formula & space group & case & method & remark & result \\
\hline
GeIrPt5Si5 & Pm, no. 6 & - & PET-OMat-S (machine-learned potential) & - & formation energy per atom -0.56 eV per atom \\
C3Si2Sn3 & Amm2, no. 38 & - & PET-OMAD-S (machine-learned potential) & - & lowest ω_opt(Γ) (< 0 if imaginary) -93.30 cm^-1 \\
Cl5Cs3Zn & I4/mcm, no. 140 & - & DFT-LDA & doubtful: it includes the strain energy of another functional's geometry & formation energy per atom -2.10 eV per atom \\
Ge2Sb2Te5 & Cm, no. 8 & uniaxially strained by +2.4% along [010] & SevenNet-0 (machine-learned potential) & - & atomic volume 33.5 Å3/atom \\